CH3C adsorbed on Mo(110) was studied in rev-vdW-DF2, where its shortest bond from adsorbate C to surface Mo equals 2.07 Å, its C-C bond length within the adsorbate equals 1.52 Å and its C-H bond length within the adsorbate equals 1.10 Å.